Computed values

Hf(NEtMe)4 adsorbed on amorphous SiO2 with 4.1 F per nm², not dissociated, surface concentration 0.69E14 cm-2 / rev-vdW-DF2//r2SCAN+rVV10 (remark: not checked against measurements; one small patch, and a learned potential made the glass; the surface is metastable, as it has a lower form) / binding energy to the surface (negative if bound) -1.17 eV
MoCl4/SiH3Cl thermal ALD of MoSi2 (MoCl4 dosed first) on Si-terminated t-MoSi2(112) (t = tetragonal), doses: 10 Pa for 2 s then 100 Pa for 10 s, with 5 s purges / a mean-field microkinetic model on rev-vdW-DF2 (worse than guessing on published processes) (remark: this model missed its lab check; some by-products' volatility is assumed; saturation is unsure, as dense layers rebuild the surface; self-limited growth, off the film's composition) / net Mo growth per cycle at 200 °C 0.16 atoms/nm² / net Si growth per cycle at 200 °C 0.098 atoms/nm²
single gas-phase pair of neutral Cl and Ga atoms, lowest state found, referenced to the free atoms / scalar-relativistic r2SCAN (remark: not checked against measurements) / interatomic potential energy U(r) at r = 1.8 Å -3.140 eV / interatomic potential energy U(r) at r = 2 Å -4.577 eV
single gas-phase pair of neutral Ga and Y atoms, lowest electronic state found, unrestricted calculation / scalar-relativistic ωB97M-V (remark: unlike r2SCAN's) / N_α − N_β at R = 0.9 Å 0.00 / N_α − N_β at R = 2.2 Å 2
the gas-phase dissociative electron attachment e⁻ + YH2(NH2) → YH2⁻ + NH2 / r2SCAN-D4//ωB97X-D3(BJ) (remark: not checked against measurements) / thermodynamic threshold energy at 0 K 3.30 eV
amorphous InGaZnO4 quenched at 270 K/ps, O atom (neighbours Ga at 1.82 Å (which has 4 O), In at 2.10 Å (5 O), In at 2.25 Å (6 O); 2.72 Å from the defect) at interstitial H (charge -1; as H on metal; nearest metals In at 1.8 Å, In at 1.9 Å, In at 2.6 Å, Zn at 3.2 Å and In at 3.6 Å) / LAK ΔSCF on r2SCAN geometries (remark: not checked against measurements; a learned potential made the glass; usually not the lowest form at this charge; without the cell's charged background, about 0.2 eV higher per unit of positive charge) / O 1s binding energy relative to the average for oxygen in the defect-free film 0.00 eV
CoSi [P2_13, no. 198], freestanding (100) thin film (t = 1.31 nm), 24 atomic layers thick, both Co/Si surface layers 0.87 Å above the subsurface Co/Si layer as cut / PBEsol on rescaled r2SCAN geometries (remark: functionals differ widely on its moments) / largest local magnetic moment on any atom 0.00 μ_B
amorphous Al2O3 with 7.2 OH/nm², reaction O-H* + WF6 → O-WF5* + HF, at a gas pressure of 10 Pa, in a 1.11 nm² simulation cell / transition-state theory on r2SCAN+rVV10 (remark: this method missed its lab check on sticking probabilities; a higher saddle may lie on the way; one patch of a glass that a learned potential made; other bonds change too; the slab has a lower form) / log10 of the back-reaction rate constant in s⁻¹ at 250 °C 8.7 / log10 of the reaction probability at 250 °C 0.0